[GLLB-SC] beta-gallium sesquiselenide (Cc, #9), +3.6% shear strain between [100] and [010]: CBM effective mass = 0.18 mₑ